Computed values

LaYH6O6 [#174] by DFT (PBEsol) (remark: doubtful: the cell and its end members may not have kept one structure) → formation energy referenced to the P63/m phases of YH3O3 and LaH3O3 10.54 meV atom⁻¹